Crystal & Symmetry & Method & Mean electron effective mass [m_e] \\
\hline
ZrVO4F & C2/m & GGA-PBEsol & 1.60 \\